1. GaAs, complex of a gallium antisite on the arsenic site and an arsenic antisite on the gallium site, charge +1, spin 1/2, about Cs symmetry, nucleus: As with 4 Ga at 2.44 to 2.48 Å, 3.98 Å from the atom with the most spin, mean of 2 alike: HSE06 (remark: probably depends on the cell's size; sensitive to the k-mesh; the isotropic part lacks core polarization; in a test radical the isotropic part was over 25% off the all-electron value) ⁷⁵As hyperfine principal component A1 (ordered by increasing magnitude) 17.9 MHz, principal HFCC A(⁷⁵As), intermediate in magnitude 20.2 MHz, largest-magnitude principal value of the ⁷⁵As hyperfine tensor 99.9 MHz